## monoclinic Al$_2$Zn$_2$Au$_3$ (C2/m, #12)
r²SCAN results
ε$_1$ at 633 nm: -10
ε″(633 nm): 18

## triclinic SrMn$_2$P$_2$O$_8$ (P$\bar{1}$, #2)
r2SCAN+U results
electron effective mass along an axis tilted 17 degrees from [101]: 0.54 m0
electron effective mass along an axis tilted 19 degrees from [01$\bar{1}$]: 0.56 m0
electron effective mass along an axis tilted 24 degrees from [1$\bar{1}$0]: 0.57 m0

## orthorhombic IrNi$_2$Fe (Pmmn, #59)
r²SCAN results
magnitude of m$_s$(Fe) with SOC: 3.16 μB
magnitude of m$_s$(Ni) with SOC: 0.84 μB
magnitude of m$_s$(Ir) with SOC: 0.73 μB
net spin moment with SOC: 5.31 μB per formula unit

## trigonal Ru$_2$ScBa$_3$O$_9$ (P$\bar{3}$m1, #164)
r²SCAN results
n(Ba 5p) per atom summed over filled states: 5.9
occupied Ba 5p band center relative to the Fermi level: -11.69 eV
n(Sc 3d) per atom summed over filled states: 1.3
occupied Sc 3d band center relative to the Fermi level: -4.01 eV
n(Ru 4d) per atom summed over filled states: 5.8
occupied Ru 4d band center relative to the Fermi level: -4.33 eV